| formula | symmetry | system | theory | remark | formation energy [eV] |
|---|---|---|---|---|---|
| Ti2Se3 | P-31c, no. 163 | neutral missing Ti atom (VTi) (site 2 of 3), titanium-rich, 40 atoms/cell | OFR2 | doubtful: it includes the strain energy of another functional's geometry | 1.80 |
| FeIr2 | P2_1/m, no. 11 | neutral missing Ir atom (VIr) (next to 6 Fe and 6 Ir), iridium-rich, 24 atoms/cell | SevenNet-l3i5 (machine-learned potential) | doubtful: it relaxed to a cell whose proportions differ from the given one's by over 8% | 2.24 |
| TiRuIrSn | I-4m2 | neutral Ru-on-Sn antisite, 32-atom cell, from the pure elements | hybrid DFT (HSE06) | doubtful: it includes the strain energy of another functional's geometry | 1.44 |
| La3PdAl3Si2 | P31m, no. 157 | neutral Si-on-Al antisite defect (SiAl), 27-atom supercell, referenced to the pure elements | OFR2 | doubtful: it includes the strain energy of another functional's geometry | 0.19 |